DFT results

Crystal; Space group; Theory; Refractive index at 589 nm (along b); Refractive index at 589 nm (along a); Refractive index at 589 nm (perpendicular to the ab plane)
Cr2P3TeO12; Cc; r2SCAN+U shifted to the HSE06 gap; 1.90; 1.95; 2.14